DFT results

Compound & Symmetry & System & Method & Remark & Result \\
\hline
HfAu4 & I4/m & - & DFT (PBEsol) & - & lowest zone-centre optic mode frequency (negative when imaginary) 78.50 cm⁻¹ \\
ordered In0.2Al0.8P & R3m & under 1.5 GPa pressure & DFT (PBEsol) & - & lowest zone-centre optic mode frequency (negative when imaginary) 49.81 cm⁻¹ \\
GaB2P3 & P3m1 & - & vdW-DF3-opt2 & - & lowest zone-centre optic mode frequency (negative when imaginary) 104.7 cm⁻¹ \\
Ca3W2N6 & I4/mmm & (001) biaxial strain, ε = -3.6% & DFT (PBEsol) & - & lowest zone-centre optic mode frequency (negative when imaginary) 74.50 cm⁻¹ \\
SrCuSi & P6_3/mmc & - & PET-MAD-S 1.6 (machine-learned potential) & - & lowest zone-centre optic mode frequency (negative when imaginary) 83.73 cm⁻¹ \\
ordered Sc0.75In0.25N & Pmmm & (010) biaxial strain, ε = -1.2% & DFT (r2SCAN) & - & lowest zone-centre optic mode frequency (negative when imaginary) 140.5 cm⁻¹ \\
AuAlTe2 & I-42d & - & SevenNet-l3i5 (machine-learned potential) & - & lowest zone-centre optic mode frequency (negative when imaginary) 30.33 cm⁻¹ \\
Ca2InGaN2 & P4mm & under 9 GPa pressure & DFT (r2SCAN) & - & lowest zone-centre optic mode frequency (negative when imaginary) 120.5 cm⁻¹ \\
BaCaZnBi2 & Cmc21 & +0.5% biaxial strain in the (001) plane & vdW-DF3-opt2 & - & lowest zone-centre optic mode frequency (negative when imaginary) 38.76 cm⁻¹ \\
Cs2Cu2Cl2IBr & Amm2 & - & DFT (PBEsol) & - & lowest zone-centre optic mode frequency (negative when imaginary) 37.02 cm⁻¹ \\
D022 TiAl3 & I4/mmm & - & DFT (r2SCAN) & - & lowest zone-centre optic mode frequency (negative when imaginary) 206.0 cm⁻¹ \\
ordered MgS0.5Te0.5 & P3m1 & - & DFT (r2SCAN) & - & lowest zone-centre optic mode frequency (negative when imaginary) 66.80 cm⁻¹ \\
Ga3AlAs2Bi2 & Cmm2 & - & DFT (r2SCAN) & - & lowest zone-centre optic mode frequency (negative when imaginary) 46.96 cm⁻¹; direction-averaged lattice contribution to the thermal conductivity at 300 K 14.00 W/m-K; orientation-averaged phonon thermal conductivity at 300 K for isotopically pure material 14.11 W/m-K \\
Cd2Sn2AsSb3 & C2 & -1.5% [100] uniaxial strain & GAM & - & lowest zone-centre optic mode frequency (negative when imaginary) 37.04 cm⁻¹ \\
Sr2ScBiO6 & R-3 & - & DFT (PBEsol) & - & lowest zone-centre optic mode frequency (negative when imaginary) -41.37 cm⁻¹; relative permittivity ε_r (electronic contribution, averaged over directions) 4.913; directionally averaged long-wavelength refractive index 2.217; linear birefringence (e-ray index minus o-ray index) -0.023 \\
Na2TlPO4 & Imm2 & - & DFT (PBEsol) & - & lowest zone-centre optic mode frequency (negative when imaginary) -109.6 cm⁻¹; relative permittivity ε_r (electronic contribution, averaged over directions) 3.356; directionally averaged long-wavelength refractive index 1.832 \\
AlB2N3 & Imm2 & under 6 GPa pressure & DFT (PBEsol) & - & lowest zone-centre optic mode frequency (negative when imaginary) 348.8 cm⁻¹; direction-averaged lattice contribution to the thermal conductivity at 300 K 178.6 W/m-K; orientation-averaged phonon thermal conductivity at 300 K for isotopically pure material 189.6 W/m-K \\
RbBrF2 & R-3m & - & SevenNet-l3i5 (machine-learned potential) & doubtful: it relaxed to a cell whose proportions differ from the given one's by over 8% & lowest zone-centre optic mode frequency (negative when imaginary) 56.15 cm⁻¹ \\
B2NP & Pmn2_1 & under 12 GPa pressure & DFT (r2SCAN) & - & lowest zone-centre optic mode frequency (negative when imaginary) 229.5 cm⁻¹ \\
BaSrAuAg & F-43m & - & PET-OMat-S (machine-learned potential) & - & lowest zone-centre optic mode frequency (negative when imaginary) 40.61 cm⁻¹ \\
PtAu & Pmma & - & EAM (force field) & - & lowest zone-centre optic mode frequency (negative when imaginary) 48.36 cm⁻¹ \\
B19 TiPd & Pmma & +2.4% biaxial strain in (100), no Poisson relaxation & DFT (r2SCAN) & - & lowest zone-centre optic mode frequency (negative when imaginary) 71.60 cm⁻¹ \\
CoAlF5 & Immm & - & hybrid DFT (HSE06) & - & lowest zone-centre optic mode frequency (negative when imaginary) 51.92 cm⁻¹ \\
Sc2ZnSnO6 & R3 & - & r2SCAN+D3(BJ) & - & lowest zone-centre optic mode frequency (negative when imaginary) 120.1 cm⁻¹; relative permittivity ε_r (electronic contribution, averaged over directions) 4.285; directionally averaged long-wavelength refractive index 2.070; linear birefringence (e-ray index minus o-ray index) -0.054 \\